First-principles data

CaZn2O3 (space group Pmmn) | HSE06+BSE | refractive index n at 589 nm with electron-hole interaction: 2.115